Simulation summary

ωB97X-D3(BJ) gives gaseous phenol⁺ (doublet, cation of: phenol) a C-O bond length of 1.306 Å, a O-H bond length of 0.975 Å, a shortest C-C bond length of 1.369 Å, a longest C-C bond length of 1.440 Å and a C-H bond length of 1.093 Å.
ωB97X-D3(BJ) gives gaseous OPh⁻ (singlet, anion of: phenoxyl radical) a C-O bond length of 1.266 Å, a shortest C-C bond length of 1.382 Å, a longest C-C bond length of 1.441 Å and a C-H bond length of 1.088 Å.
ωB97X-D3(BJ) gives gaseous PhCHO⁻ (doublet, anion of: benzaldehyde) a C-O bond length of 1.264 Å, a shortest C-H bond length of 1.094 Å, a longest C-H bond length of 1.122 Å, a shortest C-C bond length of 1.383 Å and a longest C-C bond length of 1.440 Å.
ωB97X-D3(BJ) predicts that gaseous CF3CH2OH⁺ (doublet, cation of: 2,2,2-trifluoroethanol) has a C-O bond length of 1.303 Å, a O-H bond length of 0.975 Å, a C-H bond length of 1.092 Å, a C-C distance of 1.948 Å and a C-F bond length of 1.289 Å.